Crystal & Space group & Theory & Remark & Result \\
\hline
Al$_{4}$NSb$_{3}$ & No. 65 & DFT (PBEsol) & doubtful: it relaxed to a cell whose proportions differ from the given one's by over 8% & heat of formation 0.28 eV per atom \\
MnRbTe$_{2}$ & No. 119 & DFT (PBE) & - & electronic DOS in a window of about ±0.2 eV centered on the Fermi energy 0.408 states/eV per atom; mean magnitude of the group velocity on the Fermi surface 3.922 10⁵ m/s; spin polarization near E$_{F}$ 99.98 %; maximum atom-resolved spin moment 3.681 Bohr magnetons \\